Task: estimate the DFT (LDA) result for a (11-20)-oriented ordered In₀.₂₅Al₀.₇₅P₀.₂₅As₀.₇₅ surface (R3m) (6.1 Å film).
Answer: CBM depth below vacuum 5.0 eV

Q: What does DFT (LDA) give for a (11-20)-oriented Ni₂AgCuIn₂ surface (P3m1) (8.7 Å film)?
A: The work function Φ is 4.5 eV.

Task: estimate the DFT-HSE06 result for a neutral As vacancy (site 3 of 3) in La2Pd3AuAs4 (P-4m2) (30-atom cell).
Answer: density of states within about 0.4 eV of the Fermi energy 0.307 states/eV per atom

Task: estimate the WC result for Sb4Te3 (R-3m).
Answer: theoretical energy gap between occupied and unoccupied states 0.000 eV

Task: estimate the DFT-r2SCAN result for Be2Hf (P6/mmm).
Answer: density of states within about 0.4 eV of the Fermi energy 0.509 states/eV per atom

Task: estimate the GW (G0W0@r2SCAN) result for the Cu_Zn defect (site 3 of 5) in MgZn₅O₆ (Pm) (1 in 10).
Answer: theoretical energy gap between occupied and unoccupied states 1.680 eV

Task: estimate the HISS result for a (110)-oriented alpha-NaVO₃ surface (C2/c) (13.8 Å film).
Answer: ionization energy 8.8 eV

Task: estimate the DFT-r2SCAN result for the Ir_Pt defect in TiMnPtAl (F-43m) (1 in 8).
Answer: largest on-site spin moment 4.066 μ_B